Crystal & Space group & Case & Theory & Remark & Spin-spin dipolar zero-field splitting parameter D [MHz] & Unsigned ZFS E value (electron spin dipolar term only) [MHz] \\
\hline
C & Fd3̄m & substitutional aluminum dopant (AlC), charge +1, spin 1, about C3v symmetry & DD-PBE0 on HSE06 geometries & such values missed their lab check; probably depends on the cell's size; not corrected for spin contamination & 1096 & 0.00 \\
4H-SiC & - & silicon vacancy defect neighboring a fluorine interstitial defect (Vac_{Si}–Fᵢ), 4H polytype, charge 0, spin 3/2, on the hexagonal site of Si, about Cs symmetry & HSE06 & such values missed their lab check; a state with opposed spins is lower; not HSE06's ground state; not corrected for spin contamination; values under 150 MHz may be the supercell's & 1307 & 12 \\